Computed values

We ran optB88-vdW on Au3Ag2Zn2(0 0 1) (No. 12) (6.3 Å thick) (remark: doubtful) and found that its density of states within about 0.2 eV of the Fermi level is 0.368 states/eV per atom.
When the (100) surface of V3Ru4Ni (I4/mmm) (10.5 Å film) is calculated with DFT-r2SCAN, the density of states within about 0.2 eV of the Fermi level is 0.962 states/eV per atom.
When the (110) surface of Ba2Sr8Mg (C2/m) (18.2 Å film) is calculated with DFT-PBEsol, the density of states within about 0.2 eV of the Fermi level is 1.381 states/eV per atom.
When InAu3Sn(0 0 1) (No. 59) (9.8 Å thick) is calculated with PBEsol+D3(BJ), the density of states within about 0.2 eV of the Fermi level is 0.356 states/eV per atom.
When the (101) surface of EuFe2P2 (I4/mmm) (3.5 Å film) is calculated with HSEsol, the density of states within about 0.2 eV of the Fermi level is 0.179 states/eV per atom, the spin polarisation near the Fermi level is 44.36 % and the largest spin moment on one atom is 6.905 μB.
We ran DFT-r2SCAN on the (001) surface of CaAuGa (C2/m) (10.7 Å film) and found that its density of states within about 0.2 eV of the Fermi level is 0.376 states/eV per atom.
We ran TASK on the (101) surface of Au2Sn (I4/mmm) (13.6 Å film) and found that its density of states within about 0.2 eV of the Fermi level is 0.292 states/eV per atom.
We ran DFT (LDA) on a (001) thin film of Y3AlSe2 (ca. 13 Å thick, in the ordered crystal's own setting, outermost Y sites occupied by Lu) and found that its density of states within about 0.2 eV of the Fermi level is 0.263 states/eV per atom.
We ran DFT-PBEsol on the (010) surface of TaPd2 (Immm) (3.8 Å film) and found that its density of states within about 0.2 eV of the Fermi level is 1.075 states/eV per atom.
We ran optB88-vdW on the (11-20) surface of Ti2Ir3Sn2 (R3m) (4.4 Å film) and found that its density of states within about 0.2 eV of the Fermi level is 0.842 states/eV per atom.
When Zr2TiAl3(10-10) (No. 194) (9.3 Å thick) is calculated with HSE03, the density of states within about 0.2 eV of the Fermi level is 0.804 states/eV per atom.
We ran DFT-PBEsol on a (110) thin film of BaVS3 (~11 Å thick) and found that its density of states within about 0.2 eV of the Fermi level is 0.645 states/eV per atom, its spin polarisation near the Fermi level is 69.31 % and its largest spin moment on one atom is 0.663 μB.
When Cr4InAlC2(11-20) (No. 187) (5.7 Å thick) is calculated with DFT-PBEsol, the density of states within about 0.2 eV of the Fermi level is 0.827 states/eV per atom, the spin polarisation near the Fermi level is 29.29 % and the largest spin moment on one atom is 1.901 μB.
We ran DFT-r2SCAN on the (11-20) surface of ZrTaCSn (P-3m1) (8.2 Å film) and found that its density of states within about 0.2 eV of the Fermi level is 0.449 states/eV per atom.
We ran optB88-vdW on Zr4IrPt(1 0 1) (No. 124) (4.2 Å thick) and found that its density of states within about 0.2 eV of the Fermi level is 1.244 states/eV per atom.
We ran DFT-HSE06 on Ta4VGe3(1 0 1) (No. 140) (11.1 Å thick) and found that its density of states within about 0.2 eV of the Fermi level is 0.338 states/eV per atom.
When the (001) surface of Ti2Au (I4/mmm) (22.3 Å film) is calculated with DFT-HSE06, the density of states within about 0.2 eV of the Fermi level is 0.764 states/eV per atom.
When Heusler ScPt2In(1 1 0) (6.9 Å thick) is calculated with DFT-HSE06 (remark: doubtful), the density of states within about 0.2 eV of the Fermi level is 0.388 states/eV per atom.
When Fe6Co (No. 166) is calculated with DFT-r2SCAN, the density of states within about 0.2 eV of the Fermi level is 0.537 states/eV per atom, the spin polarisation near the Fermi level is -47.49 % and the largest spin moment on one atom is 2.713 μB.
When Rh8In(1 0 0) (No. 139) (8.1 Å thick) is calculated with MVS, the density of states within about 0.2 eV of the Fermi level is 1.794 states/eV per atom.
When the (110) surface of CoSn4 (Ccce) (5.4 Å film) is calculated with DFT-HSE06, the density of states within about 0.2 eV of the Fermi level is 0.428 states/eV per atom.
We ran r2SCAN+SOC on Ti2Pd2Sn (No. 166) and found that its density of states within about 0.2 eV of the Fermi level is 0.504 states/eV per atom, its largest spin moment on one atom is 0.832 μB and its largest orbital moment on one atom, in size is 0.002 μB.
We ran DFT-r2SCAN on the (110) surface of Co2NiAg (P4mm) (7.3 Å film) and found that its density of states within about 0.2 eV of the Fermi level is 0.844 states/eV per atom, its spin polarisation near the Fermi level is -68.01 % and its largest spin moment on one atom is 2.008 μB.
When Ti2AgAl3(11-20) (No. 156) (7.3 Å thick) is calculated with DFT-PBEsol, the density of states within about 0.2 eV of the Fermi level is 0.836 states/eV per atom.
When V2Mo2Al3 (R-3m) is calculated with DFT-HSE06, the density of states within about 0.2 eV of the Fermi level is 0.595 states/eV per atom.
When CaY2Zn2 (P4/mbm) is calculated with r2SCAN+rVV10, the density of states within about 0.2 eV of the Fermi level is 1.045 states/eV per atom.
We ran DFT-r2SCAN on the (11-20) surface of YHfPt4Ga2 (P-6m2) (4.3 Å film) (remark: doubtful) and found that its density of states within about 0.2 eV of the Fermi level is 0.471 states/eV per atom.
When TiNb2CN2(1 1 0) (No. 139) (4.3 Å thick) is calculated with rev-vdW-DF2 (remark: doubtful), the density of states within about 0.2 eV of the Fermi level is 0.537 states/eV per atom.
When Ag7Al(1 0 0) (No. 139) (6.1 Å thick) is calculated with HSEsol, the density of states within about 0.2 eV of the Fermi level is 0.263 states/eV per atom.
We ran DFT-PBEsol on HfPtSi2(0 1 0) (No. 31) (5.7 Å thick) (remark: doubtful) and found that its density of states within about 0.2 eV of the Fermi level is 0.432 states/eV per atom.
We ran v2-sregTM on SrAgAl2Si(0 1 0) (No. 44) (6.6 Å thick) and found that its density of states within about 0.2 eV of the Fermi level is 0.431 states/eV per atom.
We ran DFT-r2SCAN on Mn4Co3Ni (No. 123) and found that its density of states within about 0.2 eV of the Fermi level is 0.624 states/eV per atom, its spin polarisation near the Fermi level is 84.45 % and its largest spin moment on one atom is 3.469 μB.